Formula; Symmetry; System; Theory; Remark; Work function [eV]
Rh4Pt5; I4/mmm; (110) surface, 11.6 Å film; DFT (PBEsol); -; 5.56
Mg5Y(10-10) surface; R32; 8.0 Å slab; mTASK; -; 2.92
Au3In3Sn(0001) surface; R-3; 11.3 Å slab; DFT (PBEsol); -; 4.26
YNi2B2C (yttrium nickel borocarbide); I4/mmm; (100) facet, 5.3 Å slab; DFT (PBEsol); -; 4.13
YZrAs(100) surface; P4/nmm; 10.2 Å slab; hybrid DFT (HSE06); -; 3.62
AgP2VS6; -; Zn substituting for P in a sheet, 1 in 4; DFT (PBEsol); "not the ground state; doubtful"; 5.66
RhPdZnGa; -; (110)-cut slab, about 8 Å thick, with cadmium in place of the outermost gallium; BLYP; doubtful; 4.22
IrRhGe4(100) surface; I41/amd; 8.3 Å slab; r²SCAN+SOC; -; 4.72
rutile iridium oxide(100) surface; -; 9.0 Å slab; DFT (r2SCAN); doubtful: the cells may differ in a second way, such as a distortion that only some of them made, so their differences needn't come from the stated change; 6.46
Mo3Co2NiSi3(11-20) surface; P3m1; 5.7 Å slab; DFT (PBEsol); -; 4.62
VMo4Si3; I4/mcm; (101) surface, 4.3 Å film; hybrid DFT (HSE06); -; 4.48
Pt4In; -; (100)-cut slab, around 9 Å thick, {310} surface in the parent cubic setting; PBEsol+SOC; -; 5.08
Ag2CuSn(100) surface; Pmmn; 9.2 Å slab; DFT (r2SCAN); -; 4.54
Mg3Ir2PdIn3; -; (10-10)-cut slab, ~13 Å thick, indexed on the ordered crystal's axes, outermost In replaced by Hg; DFT (LDA); -; 3.72
Pt3Pd(0001) surface; P63/mmc; 4.6 Å slab; DFT (r2SCAN); -; 5.51
D1a MoNi4(100) surface; -; 8.5 Å slab; DFT (PBEsol); -; 4.90
Ir5Pt(010) surface; Cmmm; 17.3 Å slab; HSEsol; -; 5.93
Mg5In6Al(001) surface; Immm; 6.8 Å slab; hybrid DFT (HSE06); -; 3.98
ZnAl3(010) surface; C2/m; 8.4 Å slab; DFT (LDA); -; 4.06
CoSnF6(10-10) surface; R-3; 4.5 Å slab; WC; -; 6.12
Fe2NiAs; I-4; (110) surface, 12.9 Å film; DFT (PBEsol); -; 4.61
MgScGa(10-10) surface; P-62m; 18.1 Å slab; DFT (LDA); -; 3.59
Zr3Rh2AuAl3(10-10) surface; P-62m; 12.5 Å slab; DFT (r2SCAN); -; 3.91
PtGaGe(110) surface; F-43m; 6.3 Å slab; DFT (LDA); -; 4.94
MgIrZn; -; (110)-cut slab, about 9 Å thick, with aluminum in place of the outermost magnesium; hybrid DFT (HSE06); -; 4.72
CaAu2In2(100) surface; I4/mmm; 8.6 Å slab; DFT (PBEsol); -; 3.96
V2Te3; C2/m; two-dimensional crystal, 1 layer thick; HSE12s; -; 4.71
Sc3Ir2In3(10-10) surface; P-62m; 12.8 Å slab; DFT (r2SCAN); -; 3.52
Ge5Te6(110) surface; C2/m; 17.5 Å slab; r²SCAN+rVV10+SOC; doubtful: the cells may differ in a second way, such as a distortion that only some of them made, so their differences needn't come from the stated change; 4.92
Ti5In4Al(101) surface; P4/mmm; 5.8 Å slab; r²SCAN+SOC; -; 3.60
Ag2In3(100) surface; C2/m; 4.5 Å slab; DFT (PBEsol); doubtful: the k-mesh, or the interpolation on it, may be too coarse; 4.24
TiRh2Sn(100) surface; I4/mmm; 8.2 Å slab; DFT (PBEsol); -; 4.38